Formula; Symmetry; System; Theory; Remark; Result
cubic La2O3; Ia-3; interstitial Al; r2SCAN; this charge state isn't settled; "QTAIM charge of the Al atom with the defect in the +3 charge state 2.54 e; QTAIM charge of the Al atom with the defect in the +1 charge state 1.44 e"
amorphous AlF3; -; top Al atom (originally bonded to 5 F) carrying 1 py (py = pyridine), 1.39 nm² cell; r²SCAN+rVV10; one site of one small amorphous model; "q_Bader(Al) 2.63 e; sum of the Bader charges of the ligands 0.08 e; displacement of the Al atom toward the vacuum 0.25 Å; shortest bond length between the Al atom and the surface 1.82 Å; number of surface bonds retained by the Al atom 4"